Ca2GeS4 [P21/m, monoclinic]; HSE; formation enthalpy: -1.43 eV per atom
MgNbFe2 [Fm-3m, cubic]; TPSS (remark: doubtful: it includes the strain energy of another functional's geometry); formation enthalpy: 0.25 eV per atom
CdB2O4 [I4/m, tetragonal]; RPA@r2SCAN; formation enthalpy: -2.14 eV per atom
Pd7Ge3Si [P-6m2, hexagonal]; SevenNet-l3i5 (machine-learned potential); formation enthalpy: -0.45 eV per atom
AgSnGe2Te4 [P2/m, monoclinic]; GGA-PBEsol; formation enthalpy: -0.11 eV per atom
vacancy-ordered double perovskite Rb2PdBr6; PET-OMat-S+D3(BJ) (machine-learned potential); formation enthalpy: -1.27 eV per atom
Ir6InAl [P4/mmm]; MACE-MPA-0 (machine-learned potential); formation enthalpy: -0.12 eV per atom
NaBaCdSb [P4/nmm]; PET-OMat-S (machine-learned potential); formation enthalpy: -0.42 eV per atom
KLiMg3O4 [Cm, monoclinic]; MACE-MPA-0+D3(BJ) (machine-learned potential); formation enthalpy: -2.46 eV per atom
Pd2PtCd2O8 [C2/m, monoclinic]; r²SCAN; formation enthalpy: -0.83 eV per atom
Ge7Si6C3 [R3m, rhombohedral]; r²SCAN; formation enthalpy: 0.41 eV per atom
MoW3Te8 [P-1]; optB88-vdW (remark: doubtful: it includes the strain energy of another functional's geometry); formation enthalpy: -0.09 eV per atom
Hf2NbSe2Te4 [P3m1, trigonal]; HSE06+D3(BJ) (remark: doubtful: it includes the strain energy of another functional's geometry); formation enthalpy: -0.97 eV per atom
Ag8In2Sb [C2/m, monoclinic]; vdW-DF-C09 (remark: doubtful: it includes the strain energy of another functional's geometry); formation enthalpy: 0.10 eV per atom
C6Cl2As2S4 [P21/c, monoclinic]; r2SCAN+D3(BJ); formation enthalpy: 0.11 eV per atom
SnPbGe2 [Cc]; SevenNet-0 (machine-learned potential); formation enthalpy: 0.15 eV per atom
Sc2Pd6B [Fm-3m]; r²SCAN; formation enthalpy: -0.82 eV per atom
Cr5Co [Cmmm, orthorhombic]; PET-OMat-S (machine-learned potential); formation enthalpy: 0.09 eV per atom
Hg4Zn3Se2Te5 [R3m, rhombohedral]; BEEF-vdW; formation enthalpy: -0.23 eV per atom
Au5LaS4 [P-1, triclinic]; GGA-PBEsol; formation enthalpy: -0.49 eV per atom
Li3AsSSe3 [Amm2, orthorhombic], ordered Cm structure with 42% unlike-atom pairs; mBEEF (remark: doubtful: it includes the strain energy of another functional's geometry); formation enthalpy: -0.71 eV per atom
ScZn3AlO6 [R3m, rhombohedral]; r²SCAN; formation enthalpy: -2.54 eV per atom
Sr2MnTaO6 [Fm-3m, cubic]; GGA-PBEsol (remark: doubtful); formation enthalpy: -2.81 eV per atom
Co4AgPd [P4/mmm, tetragonal]; PET-OMat-S (machine-learned potential); formation enthalpy: 0.16 eV per atom
Hf2WTiO8 [C222, orthorhombic]; r²SCAN; formation enthalpy: -3.20 eV per atom
HfMo2Se2Te4 [P3m1]; rVV10; formation enthalpy: -0.47 eV per atom
CaGaPb [P63/mmc]; optB88-vdW (remark: doubtful: it includes the strain energy of another functional's geometry); formation enthalpy: -0.44 eV per atom
SrCu2GeS4 [P3221]; HSE (remark: doubtful: it includes the strain energy of another functional's geometry); formation enthalpy: -0.93 eV per atom
AuSi6F5 [Cmcm, orthorhombic]; r2SCAN+D3(BJ); formation enthalpy: -1.04 eV per atom
Ga2Al2As3Sb [R3m, rhombohedral]; PET-MAD-S 1.6 (machine-learned potential); formation enthalpy: -0.42 eV per atom
La2Cu2O5 [Pbam, orthorhombic]; r²SCAN; formation enthalpy: -2.43 eV per atom
Nb3Cr3Ge2 [R32, rhombohedral]; r²SCAN; formation enthalpy: -0.08 eV per atom